DFT results

formula, symmetry, method, formation enthalpy [eV per atom]
GaCd₂CsSe₄, I4̄2m, SevenNet-0 (machine-learned potential), -0.7
AuSc₂Zn, Fm3̄m, LDA, -0.6